Simulation summary

r²SCAN gives an O atom (bonded to 2 In and 1 Ga at 1.82 to 2.20 Å) in InGaZnO4 in a low-density amorphous state at 5.53 g/cm³ (sample 1, generated by quenching, no defect introduced) (remark: such values missed their lab check; a learned potential made the glass) a ¹⁷O quadrupolar coupling constant C_Q of 4.66 MHz and an electric field gradient asymmetry parameter of 0.58.